First-principles data

formula & system & lab value & functional & surface energy [J/m2] \\
\hline
alpha-zirconium (10$\bar{1}$0) surface & slab thickness = 11.0 Å & Zr (α (hcp), P63/mmc): mean surface energy = 1.9 J/m² & GGA-PBEsol & 1.83 \\